Calculations on Y2GaSn (P21/m) with r2SCAN meta-GGA yield a mean Bader basin volume (Y) of 18.2 Å³, a mean Bader basin volume (Ga) of 30.1 Å³ and a mean Bader basin volume (Sn) of 36.3 Å³.
Calculations on CoMnFeO4 (P4122) with r2SCAN+U yield an energy above hull of 23 meV/atom and a density of 5.13 g/cm³.
Calculations on Lu2CoB6 (Pbam) with r2SCAN meta-GGA yield an elastic constant (C11) of 493 GPa, an elastic constant (C12) of 74.1 GPa, an elastic constant (C13) of 74.2 GPa, an elastic constant (C22) of 504 GPa, an elastic constant (C23) of 65.2 GPa and an elastic constant (C33) of 353 GPa.
With r2SCAN meta-GGA, we obtain for Y3Mg3PtAl2 (P-62m) a resistivity times mean free path along worst axis of 30.1 ×10⁻¹⁶ Ω m².